Simulation summary

crystal; symmetry; case; functional; result
HgZn4SSe4; R3m; -0.5% biaxial strain in the (10-10) plane; MACE-MPA-0 (machine-learned potential); minimum optical phonon frequency ω_min at the Γ point (imaginary modes negative) 22.42 1/cm
cubic titanium trialuminide; -; uniaxial strain ∥ [110]: +0.5%; MEAM (force field); minimum optical phonon frequency ω_min at the Γ point (imaginary modes negative) 221.2 1/cm
γ-NOTa; -; uniaxial strain ∥ [001]: -1.5%; DFT-PBEsol; "minimum optical phonon frequency ω_min at the Γ point (imaginary modes negative) 61.12 1/cm; ε∞ (isotropic average) 7.522; direction-averaged n(0) 2.743"
tetragonal As2CoLaNi; I-4m2, #119; -; DFT-PBEsol; minimum optical phonon frequency ω_min at the Γ point (imaginary modes negative) 35.82 1/cm
tetragonal ordered Cs0.5Rb1.5S; P-4m2, #115; -; WC; minimum optical phonon frequency ω_min at the Γ point (imaginary modes negative) 43.11 1/cm
trigonal C2NbTaTi2; P3m1, #156; -; DFT-PBEsol; minimum optical phonon frequency ω_min at the Γ point (imaginary modes negative) -83.84 1/cm
tetragonal CrIrTa2; P4/mmm, #123; -; BLYP; minimum optical phonon frequency ω_min at the Γ point (imaginary modes negative) 94.95 1/cm
cubic InOY3; Pm-3m, #221; -; DFT (LDA); minimum optical phonon frequency ω_min at the Γ point (imaginary modes negative) 116.1 1/cm
ScY2Ga2N5; R3m; on the lattice of ScIn2Ga2N5; hybrid DFT (HSE06); minimum optical phonon frequency ω_min at the Γ point (imaginary modes negative) -39.48 1/cm
tetragonal ordered Ga0.4Al0.6Bi; I-4m2, #119; -; PET-OMat-S+D3(BJ) (machine-learned potential); minimum optical phonon frequency ω_min at the Γ point (imaginary modes negative) 28.40 1/cm
Pb5S4Te; R-3m; +2% biaxial strain in the (11-20) plane; hybrid DFT (HSE06); minimum optical phonon frequency ω_min at the Γ point (imaginary modes negative) -56.40 1/cm
hexagonal CuPd2Zn6; P-62m, #189; -; DFT-PBEsol; "minimum optical phonon frequency ω_min at the Γ point (imaginary modes negative) 35.78 1/cm; phonon-induced electrical resistivity parallel to the basal plane at 300 K 6.232 uOhm cm; phonon contribution to the c-axis resistivity at 300 K 12.86 uOhm cm; electron-phonon coupling strength λ 0.309; electron mean free path at 300 K 14.56 nm"